Calculated properties

C3La2Mn2 (C2/m); DFT (r2SCAN); AFM–PM transition temperature TN 271 K; TMF 492 K; Weiss temperature θW 90 K; magnon energy bandwidth 277 meV; spin-wave velocity vsw (maximum) 48 km s⁻¹; min. magnon speed 18 km s⁻¹
CuFe4MnO8 (F-43m); r2SCAN+U; g(EF) 0.073 per eV per atom
Ir2Ni2Rh3 (P-1); DFT (r2SCAN); principal component of the electric field gradient at the iridium site 3.08 ×10²¹ V/m²; Ir quadrupolar asymmetry parameter ηQ 0.17
B6Yb (Pm-3m), electrons in the conduction band; HSE06 + SOC; maximum power factor divided by relaxation time at 300 K 16 ×10¹⁰ W/(m K² s); maximum power factor divided by relaxation time at 600 K 19 ×10¹⁰ W/(m K² s); maximum power factor divided by relaxation time at 900 K 29 ×10¹⁰ W/(m K² s)
CrFe5 (Cmmm); r2SCAN + SOC; anisotropy constant K 0.32 MJ/m³; magnetocrystalline anisotropy energy 0.023 meV per magnetic atom; magnetocrystalline anisotropy field μ₀H_A 0.47 T; magnetic hardness parameter 0.37; theoretical maximum energy product 463 kJ/m³
CoPtRh4 (P4/mmm); r2SCAN + SOC; anisotropy constant K 0.19 MJ/m³; magnetocrystalline anisotropy energy 0.095 meV per magnetic atom
MgCoFeO4 (P4122); hybrid DFT (HSE06); magnitude of the largest Fe magnetic moment within atomic spheres 4.06 μB; magnitude of the largest O magnetic moment within atomic spheres 0.20 μB
pyrochlore O7Sc2Si2, Sc-site Ni (Ni_Sc); r2SCAN with HSE06 band edges; number of unpaired electrons in the -3 charge state 0.00
Mg2O4Pd (Cmmm), positive charge carriers (holes); HSE06 + SOC; (PF/τ)_max (300 K, abs(S) ≥ 100 μV/K) 6.2 ×10¹⁰ W/(m K² s)
Al3Au2Hf2IrTi (Amm2); DFT (r2SCAN); principal component of the electric field gradient at the gold site -10.5 ×10²¹ V/m²; Au quadrupolar asymmetry parameter ηQ 0.83; absolute value of eQV_zz/h at the gold nucleus 139 MHz; max. NQR freq. (Au) 77.0 MHz
BiSe3Te (P2_1/m), electrons in the conduction band; HSE06 + SOC; thermopower S with 1e+18 carriers/cm³ at 600 K 1 uV/K; thermopower S with 1e+19 carriers/cm³ at 600 K 1 uV/K; thermopower S with 1e+20 carriers/cm³ at 600 K 0 uV/K; thermopower S with 1e+21 carriers/cm³ at 600 K -3 uV/K
AgCa2O6Ru (R3); DFT (r2SCAN); rms displacement of O along c at 298 K 0.101 Å; rms thermal displacement of O atoms normal to the c axis at 298 K 0.093 Å
Au2PtY3 (P4/mmm), 197Au Mössbauer resonance; DFT (r2SCAN); nuclear quadrupole splitting of Au 0.05 mm/s
Zn(0001) on ZrO2(111) (baddeleyite structure); r2SCAN+rVV10 (remark: this method failed a lab check: a work of adhesion's change between two substrates); Young contact angle θY 104 °
tetragonal BaZrN2 (001)/orthorhombic ZnSb (010); r2SCAN+rVV10 with HSE06 band edges; valence band discontinuity ΔEv (positive if higher in BaZrN2) 0.11 eV; conduction band discontinuity ΔEc (positive if higher in BaZrN2) 1.52 eV
Bi2K3PrSe6 (C2/m); hybrid DFT (HSE06) (remark: 4f levels left out); theoretical electronic band gap Eg with SOC included 2.02 eV; theoretical spin-orbit-corrected direct band-gap energy 2.10 eV